Formula; Symmetry; Functional; Result
HgBeS2; Cm; r²SCAN; "electron effective mass for density of states calculations 0.23 m_0; conduction-band effective DOS at 300 K 2.9e+18 per cm³; energy separation to the next conduction band 0.72 eV; effective mass (holes) 0.61 m_0; density-of-states mass md* for holes 1.2 m_0; effective DOS Nv (T = 300 K) 3.3e+19 per cm³"
monoclinic Li2FeO3 (lithium iron oxide); C2; r²SCAN+U; "electron effective mass for density of states calculations 12 m_0; conduction-band effective DOS at 300 K 9.9e+20 per cm³; energy offset of the next same-spin conduction band 0.02 eV; effective mass (holes) 7.5 m_0; density-of-states mass md* for holes 14 m_0; effective DOS Nv (T = 300 K) 1.3e+21 per cm³"
triclinic C18H18N2; P-1; r²SCAN+rVV10; "electron effective mass for density of states calculations 11 m_0; conduction-band effective DOS at 300 K 9.6e+20 per cm³; energy separation to the next conduction band 0.21 eV; effective mass (holes) 1.4 m_0; density-of-states mass md* for holes 1.8 m_0; effective DOS Nv (T = 300 K) 6.3e+19 per cm³"
orthorhombic NpI2Cl3; Imm2; r²SCAN+rVV10; "electron effective mass for density of states calculations 7.4 m_0; conduction-band effective DOS at 300 K 5e+20 per cm³; energy offset of the next same-spin conduction band 0.10 eV; effective mass (holes) 2.1 m_0; density-of-states mass md* for holes 8.2 m_0; effective DOS Nv (T = 300 K) 5.9e+20 per cm³"